| crystal | space group | functional | electron effective mass [m₀] |
|---|---|---|---|
| tetragonal Li5PTe | P4/mmm, no. 123 | DFT (PBEsol) | 0.43 |